Bi2Sb in P-3m1, start: HSE06 by G0W0@HSE06 with spin-orbit coupling → energy margin of the topological classification (G0W0) 0.06 eV, E_inv (G0W0, negative for inverted bands) -1.82 eV, lasting inversion energy from one-shot GW -0.06 eV
SbAsS3 in Pnma by HSE06+D3 → ΔH_f -0.20 eV per atom
Co3Ni in I4/mmm, (001) surface by r²SCAN → specific surface energy 2.53 J/m2
GeMoO4 in Amm2 by r²SCAN → density ρ 5.60 g/cm³, ΔE vs. competing phases 169 meV atom⁻¹, cohesive energy per atom 5.27 eV per atom